Simulation summary

layered hexagonal MgMoN2, Gd(Mo), site fraction 1/8 | HSE12s (remark: doubtful) | net spin moment of the cell 9.778 μB | largest spin moment on one atom 7.017 μB